Simulation summary

gas-phase dissociation SiCl2(NMe2)⁺ → SiCl(NMe2)⁺ + Cl by ωB97M-V//ωB97X-D3(BJ) (remark: not checked against measurements) => E_diss at 0 K 4.66 eV
amorphous indium gallium zinc oxide with an atomic ratio of In:Ga:Zn = 3:1:2, O atom (bonded to 2 Ga and 2 Zn; 3.57 Å from the defect) at an O vacancy holding two H (charge 0; as two H on metals; the missing O was bonded to 2 In, 1 Ga and 1 Zn; nearest metals In at 2.1 Å, In at 2.1 Å, Ga at 2.3 Å, Zn at 2.8 Å and Ga at 3.3 Å) by HSE06 on r2SCAN geometries (remark: such values missed their lab check; a learned potential made the glass; includes a lasting rearrangement of the glass) => ¹⁷O quadrupolar coupling constant C_Q -3.69 MHz
Nb adatom on a free-standing 1H-MoS2 monolayer with a V_S2 column vacancy (top and bottom S of the same column missing) by RPBE on r2SCAN+rVV10 geometries (remark: not checked against measurements) => penetration barrier through the sheet from the landing site 3.68 eV
amorphous indium gallium zinc oxide with an atomic ratio of In:Ga:Zn = 5:1:3, O atom (bonded to 2 In and 2 Zn; 2.77 Å from the defect) at interstitial H (charge -1; as H on metal; nearest metals In at 1.8 Å, In at 2.3 Å, In at 2.4 Å, Zn at 2.7 Å and In at 3.4 Å) by DFT (r2SCAN) (remark: not checked against measurements; a learned potential made the glass; usually not the lowest form at this charge; includes a lasting rearrangement of the glass; without the cell's charged background, about 0.2 eV higher per unit of positive charge; with the core hole its sign may differ) => initial-state O 1s binding energy relative to the average for oxygen in the defect-free film -0.02 eV, O 1s binding energy shift without final-state effects, relative to the same atom in the absence of the defect -0.09 eV
the reaction SiFN(CH3)2* → SiN(CH3)2* + F* on Co/Si-terminated CoSi(100) by RPBE//rev-vdW-DF2 (remark: not checked against measurements) => surface reaction energy ΔE, each adsorbate in its own cell 0.56 eV
Hf0.5Zr0.5O2 in the polar orthorhombic Pca2_1 structure with W replacing 6.25% of the cations and 3.12% of the cation sites left empty for charge compensation, stress-free, one SQS (Zr15Hf14W2O64), homogeneous switching, polar layers become spacers and spacers become polar by r2SCAN+rVV10 => average displacement of the anions with respect to the cations 0.594 angstrom, mean effective charge of an anion over its switching displacement -1.97 e
polar o-Hf0.5Zr0.5O2 with 6.25% of the cations replaced by Si, (001) film, -3% biaxial strain, one Hf15Zr15Si2O64 SQS by DFT (r2SCAN) (remark: not checked against measurements) => mean static dielectric constant at fixed strain 22.3, ε_zz^S (static, z along the film normal) 25.3, average ion-clamped dielectric constant ε_∞ 4.82, static dielectric tensor component ε_11 at fixed strain, with 1 along the long axis a 19.6, static dielectric constant along b at fixed strain 22.0, static k value along the polar c axis at fixed strain 25.3
ZrO2:Sc (Pca2₁, 6.25% cation-site substitution, 1.56% of O sites vacant for charge balance), in-plane cell vectors of the polar phase's (111) plane scaled by -3% biaxial strain, own orientation of lowest energy, one special quasi-random Zr30Sc2O63 cell by r2SCAN+rVV10 => average Bader charge of Sc 2.11 e, average Bader charge of Zr 2.68 e, average Bader charge of O -1.34 e
reaction Ru(PhEt)(chd)* → Ru(PhEt)* + chd* on Ru(0001) precovered with 5.0 O per nm², 1.59 nm² cell, PhEt: ethylbenzene, chd: 1,3-cyclohexadiene by r2SCAN+rVV10//rev-vdW-DF2 (remark: the same calculation in rev-vdW-DF2 missed its lab check on clean surfaces' barriers; the clean surface's value is doubtful; DFT didn't follow the whole path; it binds differently on the clean surface) => transition-state destabilisation relative to the clean surface, both energies referenced to the gas (positive = less stable) 2.36 eV
rhombohedral (R3m) InGaZnO4 in which 6.25% of the In is replaced by Ta ([Ta] = 7.7×10²⁰ cm⁻³), gallium and zinc occupying different crystal layers, neutral dopant superlattice, r2SCAN cell parameters of the undoped host, SOC excluded by TASK on r2SCAN geometries (remark: the same calculation in HSE06 missed its lab check) => rigid-band optical mass m*_opt along c of the undoped crystal at matched electron density 0.655 m_e, optical effective mass perpendicular to the c axis (undoped host, rigid bands, same electron concentration) 0.456 m_e
the reaction SiH2I* → SiHI* + H* on Si-terminated C54-TiSi2(111) by r2SCAN+rVV10//rev-vdW-DF2 (remark: the same calculation in rev-vdW-DF2 missed its lab check) => barrier height from the adsorbed reactant to the transition state 0.31 eV
a-SiO2 (4.1 OH/nm²), reaction Mo(PhEt)2 → Mo(PhEt)* + PhEt (Mo(PhEt)2 = bis(ethylbenzene)molybdenum), 1.45 nm² supercell, gas pressure 10 Pa by transition-state theory on r2SCAN+rVV10 (remark: this method missed its lab check on sticking probabilities; a lower path may exist; from a constrained structure, not a true saddle; one patch of a glass that a learned potential made; the slab has a lower form; with estimated vibrations) => log10(net TOF / s⁻¹) at 150 °C, without competing reactions -17.3, log10(net TOF / s⁻¹) at 250 °C, without competing reactions -13.9, log10(net TOF / s⁻¹) at 350 °C, without competing reactions -11.9, log10(net TOF / s⁻¹) at 450 °C, without competing reactions -10.5
Hdmap adsorbed on Al-terminated θ-CuAl2(001), Hdmap: 1-dimethylamino-2-propanol by r2SCAN+rVV10//rev-vdW-DF2 (remark: the same calculation in rev-vdW-DF2 missed its lab check on binding energies) => G_ads (harmonic), 10 Pa, 200 °C 0.06 eV, G_ads (harmonic), 10 Pa, 300 °C 0.35 eV, G_ads (harmonic), 10 Pa, 400 °C 0.64 eV
gaseous Si(NMe2)2(OH), name: bis(dimethylamido)(hydroxo)silicon by ωB97M-V//ωB97X-D3(BJ) => E(cation, optimized) − E(cation, neutral geometry) -1.58 eV, negative-ion energy change on relaxing from the neutral's geometry -0.73 eV
breakdown of CHCH(C)O already adsorbed on molybdenum (111) into CHCHO* and adsorbed C by r2SCAN+rVV10//rev-vdW-DF2 (remark: the same calculation in rev-vdW-DF2 missed its lab check) => barrier height from the adsorbed reactant to the transition state 0.95 eV
Si(100)-(2×1), with one OH and one H on each dimer, and every OH on the same side of the row, O atom (in a molecule with no bond to the surface; bonded to C; accepting an H bond from O) of intact adsorbed acetic acid, coverage 0.85 per nm² by PBEsol ΔSCF on r2SCAN+rVV10 geometries (remark: not checked against measurements; at best metastable, as a reacted form is lower) => O 1s core-level shift with respect to C-bound O in gaseous AcOH -1.61 eV